Computed values

non-crystalline InGaZnO₄, O atom (bonded to 2 In, 1 Ga and 1 Zn; 2.99 Å from the defect) at an O vacancy (charge 0; the missing O was bonded to 3 In and 1 Zn; nearest metals Zn at 1.6 Å, In at 2.0 Å, In at 2.3 Å, In at 2.5 Å and Zn at 3.0 Å) by HSE06 on r2SCAN geometries (remark: such values missed their lab check; a learned potential made the glass) → ¹⁷O quadrupole coupling constant (C_Q) 2.06 MHz